Calculated properties

molybdenum at the (202̄1)[12̄10] symmetric tilt grain boundary in hcp ruthenium, one segregated atom for every 0.72 nm² of boundary / DFT (r2SCAN) (remark: not checked against measurements; the host has moments that may be an artifact) / surface binding energy of the solute relative to a substitutional site in bulk Ru, negative for binding, at the most stable site on either fracture surface -0.39 eV